- triclinic Au5 Cu2 Pd2 (No. 2): DFT-r2SCAN (remark: metallic, and in good metals electrons carry most of the heat) bulk modulus divided by modulus of rigidity 4.46, longitudinal sound velocity 3.67 km/s, transverse elastic wave velocity vt 1.52 km/s, average sound speed v_avg 1.72 km/s, Debye temperature 205 K, theoretical minimum κL 0.60 W/mK
- hexagonal Al3 Zn1 Zr5 (No. 193): DFT-r2SCAN (remark: metallic, and in good metals electrons carry most of the heat) bulk modulus divided by modulus of rigidity 1.66, longitudinal sound velocity 5.89 km/s, transverse elastic wave velocity vt 3.40 km/s, average sound speed v_avg 3.78 km/s, Debye temperature 416 K, theoretical minimum κL 0.97 W/mK
- tetragonal Ag4 Au1 La5 (No. 123): DFT-r2SCAN (remark: metallic, and in good metals electrons carry most of the heat) bulk modulus divided by modulus of rigidity 3.12, longitudinal sound velocity 3.22 km/s, transverse elastic wave velocity vt 1.53 km/s, average sound speed v_avg 1.72 km/s, Debye temperature 169 K, theoretical minimum κL 0.38 W/mK
- B20 cobalt monosilicide: DFT-r2SCAN bulk modulus divided by modulus of rigidity 1.86, longitudinal sound velocity 7.85 km/s, transverse elastic wave velocity vt 4.39 km/s, average sound speed v_avg 4.89 km/s, Debye temperature 664 K, theoretical minimum κL 1.9 W/mK; vs expt.: Debye temperature 625 K (B20, from elastic constants)